tetragonal Hf2TaWSi2 (space group P-4m2, no. 115) was studied in PET-OMat-S (machine-learned potential) (remark: doubtful: the cell and its end members may not have kept one structure), where its mixing energy relative to HfTaSi and HfWSi in the P4/nmm structure equals -22.06 meV per atom.